First-principles data

Calculations on AlFeVC (No. 164) with r²SCAN yield a mean V Bader volume of 10.0 Å^3, a mean Fe Bader volume of 11.9 Å^3, a mean Al Bader volume of 13.6 Å^3 and a mean C Bader volume of 9.3 Å^3. With r²SCAN, we obtain for Co7Hf (No. 123) a mean Hf Bader volume of 12.1 Å^3 and a mean Co Bader volume of 11.8 Å^3.